Simulation summary

Task: estimate the HSE06 result for TlO3Br in R3m, No. 160 (remark: doubtful).
Answer: hole mass (harmonic mean over directions) 1.298 m_e

Task: estimate the PBEsol result for CaGa2AsPO7 in R3, No. 146.
Answer: energy of mixing from CaGa2As2O7 and CaGa2P2O7 in the R32 structure 0.350 meV/atom